First-principles data

adsorbate-free Rh(111), surface Rh atom (bonded to 9 Rh, and to Cl of the adsorbate; level with the adsorbate-free surface's top heavy atom; one of 6 alike) beside reacted WCl6 (split into Cl5W (on Rh) and Cl (on Rh)), surface coverage 1.01 nm⁻² by PBEsol ΔSCF on r2SCAN+rVV10 geometries (remark: its lab check passed, but had no case like this; other products may be lower) → binding energy Eb of the rhodium 3d5/2 level with respect to the Fermi energy after calibration to one experimental line 306.89 eV, XPS chemical shift of Rh 3d5/2 from the substrate component -0.33 eV